{"formula": "TiZr4C4N", "sg": "Imm2, No. 44", "xc": "SCAN+rVV10", "remark": "doubtful: it includes the strain energy of another functional's geometry", "energy of mixing from Ti5C4N and Zr5C4N in the Immm structure [meV/atom]": 41.57}